First-principles data

Crystal; Symmetry; System; Theory; Result
Si2N2O; Cmc21; Al on Si's site next to a vacancy of N, charge 0, C1 symmetry; RPBE at r2SCAN's lattice; Al-O bond distance at the defect site 1.692 Å
cubic O3Sc2; Ia-3, cubic; scandium-site aluminum, C1-symmetric defect with net charge +1; RPBE at r2SCAN's lattice; shortest Al–O bond length at the defect 1.845 Å